Crystal, Case, Method, Remark, Initial-state part of the Mo 3d5/2 shift (relative to Mo bonded to O and 4 Cl in gaseous MoOCl4) [eV]
H-terminated Si(100)-(2×1) (one H per dimer atom), "Mo atom (in Cl4HMo; bonded to H and 4 Cl) of reacted MoOCl4 (split into Cl4Mo (on H) and O (on Si)), coverage 0.85 per nm²", r²SCAN ΔSCF on r²SCAN+rVV10 geometries, not checked against measurements; other products may be lower; about the mean of a spin-split line; less sure for a transition metal in a compound, -3.05